At the r2SCAN+rVV10 with HSE06 band edges level, Ge at the Se position (Ge_Se) in 2H-tungsten(IV) selenide shows a transition level ε(0/-) measured from the VBM of 0.47 eV, a transition level ε(0/-) measured down from the CBM of 1.03 eV, a transition level ε(-/2-) measured from the VBM of 1.09 eV and a transition level ε(-/2-) measured down from the CBM of 0.41 eV.